{"formula": "amorphous InGaZnO4 with 6.9 OH per nm²", "case": "surface Zn atom (bonded to H and 3 O; 3.4 Å below the adsorbate-free surface's top heavy atom) beside intact adsorbed SiHCl3, coverage 0.86 per nm²", "xc": "r2SCAN ΔSCF on r2SCAN+rVV10 geometries", "remark": "its lab check passed, but had no case like this; one small patch, and a learned potential made the glass; the surface is metastable, as it has a lower form; its calibration, in a metal, may not carry over; at best metastable, as a reacted form is lower; a bond of the surface opens", "Zn 2p3/2 core-electron binding energy (CEBE) from the adsorbate-free substrate's vacuum level on a scale anchored to one measured line [eV]": 1026.09}